Simulation summary

compound; symmetry; system; functional; result
InAlO3; R3m; -1.5% biaxial strain in the (0001) plane; rSCAN; "energy relative to the unstrained structure 6.562 meV/atom; average in-plane stress (tensile positive) -6.123 GPa"
half-Heusler HfPtGe; -; +2% biaxial strain parallel to (110); LDA; "energy relative to the unstrained structure 12.51 meV/atom; average in-plane stress (tensile positive) 5.299 GPa"
trigonal SrGaGeH; P3m1; +1% biaxial strain parallel to (0001); MS2; "energy relative to the unstrained structure 1.559 meV/atom; average in-plane stress (tensile positive) 1.542 GPa"
zinc-blende CdSe; F-43m; +1.6% biaxial strain in the (001) plane, other dimensions held; vdW-DF-cx; "energy relative to the unstrained structure 4.020 meV/atom; average in-plane stress (tensile positive) 1.586 GPa"
zinc-blende aluminum phosphide; F-43m; +2% biaxial strain in (001), no Poisson relaxation; RPBE; "energy relative to the unstrained structure 8.990 meV/atom; average in-plane stress (tensile positive) 3.305 GPa"
B3 aluminum antimonide; -; uniaxial strain ∥ [111]: +0.75%; PET-OMat-S (machine-learned potential); "energy relative to the unstrained structure 0.455 meV/atom; uniaxial stress (tension positive) 0.650 GPa"
cubic zinc selenide; -; +2% [111] uniaxial strain, lateral dimensions fixed; r2SCAN; "energy relative to the unstrained structure 3.084 meV/atom; uniaxial stress (tension positive) 2.317 GPa"
cubic potassium (K); Im-3m; +2% [110] uniaxial strain, lateral dimensions fixed; MACE-MPA-0 (machine-learned potential); "energy relative to the unstrained structure 0.581 meV/atom; uniaxial stress (tension positive) 0.123 GPa"